DFT results

Q: What does binary-encounter-Bethe (BEB) theory on Hartree-Fock orbitals with an ωB97M-V threshold give for gaseous Ti(OtBu)2 (name: bis(tert-butoxo)titanium) (remark: not checked against measurements; Hartree-Fock's electronic state may differ from DFT's)?
A: The peak total electron-impact ionization cross section is 27.4 Å² and the electron energy at the peak of the ionization cross section is 79 eV.

Task: estimate the r²SCAN + Boltzmann transport with a constant mean free path result for MnP-type RhGe (r2SCAN-relaxed structure, b < a < c) (remark: this method missed its lab check; a component's sign depends on the scattering that is assumed; so anisotropic that a polycrystal's value can lie far from the mean).
Answer: ordinary weak-field Hall coefficient at 295 K (negative if electron-like) (field along a) 4.19 ×10⁻¹⁰ m³/C, ordinary weak-field Hall coefficient at 295 K (negative if electron-like) (field along b) -1.74 ×10⁻¹⁰ m³/C, ordinary weak-field Hall coefficient at 295 K (negative if electron-like) (field along c) 4.68 ×10⁻¹⁰ m³/C and ordinary weak-field Hall coefficient at 295 K (negative if electron-like) (averaged over directions) 2.38 ×10⁻¹⁰ m³/C

Task: estimate the ωB97M-V//ωB97X-D3(BJ) result for the gas-phase dissociative electron attachment e⁻ + Si(NMe2)3(OEt) → Si(NMe2)2(OEt)⁻ + NMe2 (remark: not checked against measurements).
Answer: thermochemical threshold energy at 0 K 3.12 eV

Q: What does scalar-relativistic r²SCAN give for an isolated neutral Cl–Nb atom pair (lowest state found, referenced to the free atoms) (remark: not checked against measurements)?
A: The interaction energy (0.25 Å apart) is 7613.8 eV, the interaction energy (0.3 Å apart) is 4999.9 eV, the interaction energy (0.35 Å apart) is 3484.1 eV, the interaction energy (0.4 Å apart) is 2474.8 eV, the interaction energy (0.45 Å apart) is 1759.3 eV and the interaction energy (0.5 Å apart) is 1284.6 eV.

Q: What does r²SCAN+rVV10 give for the reaction SiCl2(g) + H* → SiHCl2* (insertion in a surface bond) at a surface Si atom on (110) face of silicon capped with hydrogen atoms (cell cross-section 1.25 nm² parallel to the surface)?
A: The zero-point correction to the activation barrier (from the adsorbed state) is -0.01 eV, the zero-point correction to the transition-state energy (relative to the separated reactants) is 0.00 eV, the zero-point correction to the adsorption energy before reaction is 0.01 eV and the zero-point correction to the reaction energy (from the separated reactants to the product) is 0.08 eV.

Task: estimate the RPBE on rescaled PBEsol geometries result for a (553)-oriented surface of cubic Ir (Fm3̄m) (unreconstructed (111) vicinal) (remark: not checked against measurements).
Answer: surface energy 2.3 J/m2

Q: What does r²SCAN + Boltzmann transport with a constant mean free path give for tetragonal RhMg₂ (I4/mmm) (cell and coordinates from the r²SCAN meta-GGA) (remark: this method missed its lab check)?
A: The ordinary weak-field Hall coefficient at 295 K (negative if electron-like) (field along a) is 0.650 ×10⁻¹⁰ m³/C, the ordinary weak-field Hall coefficient at 295 K (negative if electron-like) (field along c) is 3.55 ×10⁻¹⁰ m³/C and the ordinary weak-field Hall coefficient at 295 K (negative if electron-like) (averaged over directions) is 1.62 ×10⁻¹⁰ m³/C.

Q: What does harmonic transition-state theory on RPBE//rev-vdW-DF2 give for the reaction Al(CH3)* → Al* + CH3* on Al/Ni-terminated NiAl(110) precovered with 12.8 Al per nm² (0.94 nm² of surface per periodic cell) (remark: the surface itself rearranges)?
A: The log10 of the backward rate constant in s⁻¹ (300 °C, per site at unit coverages) is 8.4.

Q: What does r²SCAN+rVV10 give for initially bare CoSi2(111), ending in a Si-Co-Si trilayer, after adsorbing 3.6 F per nm² (1.10 nm² cell) (remark: from a provisional projection)?
A: The mean ICOHP of the intact back bonds to Co before the modification (surface Si bonded to 1 F of the added atoms) is -2.43 eV and the mean ICOHP of the intact back bonds to Co after the modification (surface Si bonded to 1 F of the added atoms) is -2.21 eV.

Task: estimate the PBE0-D3(BJ) result for the gas-phase reaction Zn(NMe2)2 + H2O → Zn(NMe2)(OH) + HNMe2 (remark: not checked against measurements; the saddle lies below the separated products; the reactants first form a complex; the barrier from the reactants' complex may be much higher).
Answer: activation enthalpy at 298 K (one step, from separated reactants) -31.9 kJ/mol and activation entropy at 298 K and 1 bar (one step, from separated reactants) -144 J/(mol K)

Q: What does RPBE ΔSCF on r²SCAN+rVV10 geometries give for a surface Ru atom (bonded to O and 9 Ru, and to O of the adsorbate; 1.1 Å below the adsorbate-free surface's top heavy atom) beside intact adsorbed Si(OEt)4 on Ru(0001), with a quarter layer of O in hcp hollows (2×2) (coverage 0.99 per nm²) (remark: its lab check passed, but had no case like this)?
A: The core-level Ru 3d5/2 binding energy (from the Fermi level, calibrated to one measured line) is 280.12 eV and the core-level Ru 3d5/2 binding-energy shift (relative to the substrate's own line) is 0.13 eV.

Task: estimate the transition-state theory on HSE06-D3(BJ)//r²SCAN+rVV10 result for the reaction RuCpEt(CO)2 → Ru(C5H5)Et(CO)* + CO (RuCpEt(CO)2 = dicarbonyl(cyclopentadienyl)(ethyl)ruthenium) on β-phase Si₃N₄(0001) covered by 6.0 OH and 6.0 NH per nm² (1.50 nm² slab cell, gas phase at 10 Pa) (remark: r2SCAN+rVV10 missed its lab check on sticking probabilities; the slab has a lower form; with estimated vibrations).
Answer: log10 of the net rate per site in s⁻¹, ignoring competing reactions (150 °C) -18.7, log10 of the net rate per site in s⁻¹, ignoring competing reactions (250 °C) -15.4, log10 of the net rate per site in s⁻¹, ignoring competing reactions (350 °C) -13.1 and log10 of the net rate per site in s⁻¹, ignoring competing reactions (450 °C) -11.4

Q: What does HSE give for interstitial O in amorphous In-Ga-Zn oxide (In:Ga:Zn = 2:3:1) (at a site where it rests at charge 0 as a peroxide ion, with O bonded to Ga at 1.89 Å, In at 2.37 Å, and O bonded to Ga at 1.94 Å, In at 2.20 Å, Fermi level at the conduction band minimum, against ½O2) (remark: a learned potential made the glass; not checked against measurements, and a related check on crystals missed; a single hole may be bound too weakly; one site in one model)?
A: The formation energy (charge -1) is 0.57 eV.

Q: What does ωB97M-V//r²SCAN+rVV10 give for the HI/Ge(100) adsorption system, bare p(2×2) substrate with buckled dimers (coverage 0.78 per nm², reacted: split into I (on Ge) and H (on Ge), 1 I-H bond opened) (remark: the same calculation in r2SCAN+rVV10 missed its lab check)?
A: The reactive adsorption energy from the gas (negative if exothermic) is -2.37 eV.

Q: What does PBE0-D3(BJ)//ωB97X-D3(BJ) give for the gas-phase dissociative ionization e⁻ + WO2(NEtMe)2 → WO(NEtMe)2 + O⁺ + 2 e⁻ (remark: not checked against measurements)?
A: The thermochemical threshold energy at 0 K is 20.98 eV.

Q: What does HSE06 on r²SCAN+rVV10 geometries give for wurtzite AlN, 180° domain wall, (112̄0) wall plane (armchair 180° wall, a-lattice strained biaxially by +2%, ⊥ P_s) (remark: not checked against measurements; small changes of the gap are unreliable)?
A: The calculated band gap (of a single domain, on the supercell's k-mesh) is 5.2 eV, the calculated band gap (with the walls, on the supercell's k-mesh) is 5.1 eV, the valence band edge relative to a single domain's is 0.09 eV and the conduction band edge relative to a single domain's is -0.03 eV.

Task: estimate the PBE0-D3(BJ)//ωB97X-D3(BJ) result for the gas-phase ion-pair formation e⁻ + ZnEt(NMe2) → ZnEt⁺ + NMe2⁻ + e⁻ (remark: not checked against measurements).
Answer: thermochemical threshold energy at 0 K 9.33 eV

Q: What does rev-vdW-DF2 give for surface-bound HN(CH₃)₂ on silicon-terminated NiSi₂(111)?
A: The shortest bond from adsorbate N to surface Si is 2.02 Å and the C-N bond length within the adsorbate is 1.49 Å.

Task: estimate the r²SCAN molecular dynamics result for one impact of a neutral 25 eV F atom on bare W(110) (incident along the normal, on a line that passes 0.87 Å from W at the top and 0.84 Å from W 2.1 Å below the top, slab at 0 K, at the moment of the greatest force on the projectile) (remark: one trajectory, not a mean).
Answer: force on the projectile 83.6 eV/Å, distance from the projectile to the nearest W atom 1.30 Å, depth of the projectile (below the host's highest atom, negative above it) -0.88 Å and kinetic energy of the projectile 11.58 eV

Task: estimate the PBE0-D3(BJ) result for gaseous CH3Cl.
Answer: dipole moment 1.90 D, HOMO energy -8.47 eV, calculated HOMO-LUMO gap 8.24 eV, zero-point energy 99.3 kJ/mol and standard entropy at 298 K 234 J/(mol K)

Q: What does RPBE give for oxygen vacancy near the a-HfO₂/a-In₂O₃ interface (2.4 Å into the amorphous In2O3 from interface 1, total charge 0, reaction: the O vacancy + H2 → 2 H on its cations) (remark: one path at one site in one model; a route with other bond changes is lower; may include a change elsewhere in the stack; not checked against measurements)?
A: The reverse barrier is 1.22 eV.

Task: estimate the rev-vdW-DF2//r²SCAN+rVV10 result for the reaction Si3H8(g) + H* → Si2H5* + SiH4(g) (exchange with a surface group; the molecule's Si atom gives one of its own H atoms to the leaving group, and takes the surface's) at a surface Ge atom next to Si on H/Si(001)-(2×1) (cell cross-section 2.36 nm² parallel to the surface) (remark: not checked against measurements).
Answer: activation barrier (from the adsorbed state) 1.70 eV, transition-state energy (relative to the separated reactants) 1.26 eV, reverse barrier (from the adsorbed products) 1.99 eV and overall barrier (largest rise from any state to a later one, desorption included) 1.70 eV

Q: What does r²SCAN + spin-orbit coupling + Boltzmann transport with a constant relaxation time give for MoSi2-type Au2Al (I4/mmm) (r2SCAN structure) (remark: the same calculation in r2SCAN missed its lab check on Hall coefficients for a constant mean free path; the lattice has imaginary phonons at 295 K in one or more functionals)?
A: The ordinary weak-field Hall coefficient at 295 K (negative if electron-like) (field along a) is 0.759 ×10⁻¹⁰ m³/C, the ordinary weak-field Hall coefficient at 295 K (negative if electron-like) (field along c) is 0.341 ×10⁻¹⁰ m³/C and the ordinary weak-field Hall coefficient at 295 K (negative if electron-like) (averaged over directions) is 0.620 ×10⁻¹⁰ m³/C.

Q: What does r²SCAN give for an O atom (bonded to 2 In and 2 Zn; 3.26 Å from the defect) at an O vacancy holding two H (charge +2; as one H on metal and a hydroxyl; the missing O was bonded to 2 In, 1 Ga and 1 Zn; nearest metals Ga at 2.0 Å, In at 2.2 Å, Zn at 2.5 Å, In at 2.5 Å and Zn at 3.2 Å) in non-crystalline InGaZnO₄ (remark: not checked against measurements; a learned potential made the glass; without the cell's charged background, about 0.2 eV higher per unit of positive charge; with the core hole its sign may differ)?
A: The initial-state O 1s binding-energy shift (relative to its element's mean in the defect-free film) is 0.15 eV and the initial-state O 1s binding-energy shift (relative to the same atom without the defect) is 0.22 eV.